{"formula": "HfCl4 adsorbed on clean Si(100)-(2×2), primitive cell, buckled dimers", "case": "adsorbed without dissociation, 0.85/nm²", "xc": "r2SCAN+rVV10", "remark": "at best metastable, as a reacted form is lower in r2SCAN+rVV10", "adsorbate charge state from Bader charge analysis (net charge, electron gain negative) [e]": -0.31, "vacuum level shift ΔE_vac due to adsorption [eV]": 0.24}
{"formula": "CH2C(C)CCCH adsorbed on Ru(10-15)", "xc": "rev-vdW-DF2", "sum of net atomic Bader charges over the adsorbate [e]": -1.33, "change in work function due to adsorption of one adsorbate per 1.35 nm² [eV]": -0.24, "top harmonic vibrational frequency of the adsorbed species [cm-1]": 3026}